Computed values

formula; space group; system; theory; electronic density of states near the Fermi level (within about 0.4 eV) [states/eV per atom]; E_strain [meV/atom]; tangential stress [GPa]
ordered Hf0.25Ti0.75Si2; Amm2; +2.25% shear strain between [100] and [010]; r²SCAN; 0.260; 3.233; 3.108
ordered Sn0.25Ge0.75; Cm; +1.5% shear strain between [001] and [100]; GGA-PBEsol; 0.107; 0.552; 0.456